Simulation summary

α-cristobalite SiO2(101) with 4.9 single silanols per nm², band of the O-C stretch of CH3 bonded to O (mixed with the Hf-O stretch of O bonded to C and Hf; the highest in wavenumber of 3 such; one mode per cell) at the reacting site before the step O-Hf(OMe)3* + H2S → O-Hf(OMe)2(SH)* + MeOH (earlier: Hf(OMe)4 monomer binds at O-H and loses OMe as MeOH), 1.6 nm² cell by r2SCAN+rVV10 → d_avg of the bonds involved in the stretching mode 1.398 Å, axial component of the bond's Cartesian interatomic force constant 23.3 eV/Å², proportion of the band due to the named motion 76 %
adsorbate-free monoclinic HfO2(-111), band of the symmetric C-H stretch of CH3 bonded to Si (the lower in wavenumber of 2 such; one mode per cell) at the reacting site after the step SiMe3Cl → SiMe3* + Cl*, 1.3 nm² per periodic cell by r2SCAN+rVV10 (remark: the product may have lower forms) → d_avg of the bonds involved in the stretching mode 1.101 Å, axial component of the bond's Cartesian interatomic force constant 28.4 eV/Å²
amorphous InGaZnO4 with 6.9 OH per nm², band of the antisymmetric Si-H stretch of SiH2 bonded to two O (one mode per cell) at the reacting site after the step O-SiH3* + H2O → O-SiH2(OH)* + H2 (earlier: SiH3(NiPr2) binds at O-H and loses NiPr2 as HNiPr2), 1.2 nm² cell by DFT (PBEsol) (remark: one small patch, and a learned potential made the glass; the product may have lower forms) → d_avg of the bonds involved in the stretching mode 1.515 Å
Si(001)-2×1 with adsorbed Cl on all spectator sites, band of the Si-Si stretch of SiH bonded to two Cl and Si (mixed with the motion of the slab's own bonds; symmetric Si-Cl stretch of Cl bonded to Si; one mode per cell) at the reacting site after the step SiHCl3(g) → SiHCl2* + Cl* (at the two atoms of one dimer (bare Si and bare Si)), 2.4 nm² per periodic cell by DFT (PBEsol) (remark: the product may have lower forms) → d_avg of the bonds involved in the stretching mode 2.370 Å
β-Si3N4(0001) with NH2 and NH coverages of 6.0 and 6.0 nm⁻², band of the symmetric Ru-C stretch of CH bonded to two C and Ru (mixed with the skeletal bend at Ru bonded to five C and N; one mode per cell) at the reacting site after the step N-H* + Ru(EtCp)(dmpd) → N-Ru(EtCp)* + Hdmpd (dmpd = 2,4-dimethylpentadienyl), 1.5 nm² per periodic cell by rev-vdW-DF2 (remark: the product may have lower forms) → d_avg of the bonds involved in the stretching mode 2.161 Å
clean p(2×2)-reconstructed Ge(100) surface with asymmetric dimers, band of the C-H stretch of CH2 bonded to C and N (the lower in wavenumber of 2 such; one mode per cell) at the reacting site after the step Hf(NEtMe)4 → Hf(NEtMe)3* + NEtMe*, 1.3 nm² per periodic cell by DFT (PBEsol) (remark: another conformer than in r2SCAN+rVV10; the product may have lower forms) → d_avg of the bonds involved in the stretching mode 1.117 Å
Ru(0001) surface with a (2×2) overlayer of O in hcp hollows at 0.25 ML coverage, band of the antisymmetric C-H stretch of CH3 bonded to In (4 modes per cell) at the reacting site after the step InMe3 → InMe2* + Me*, 1.0 nm² per periodic cell by r2SCAN+rVV10 (remark: the product may have lower forms) → d_avg of the bonds involved in the stretching mode 1.092 Å, axial component of the bond's Cartesian interatomic force constant 30.9 eV/Å²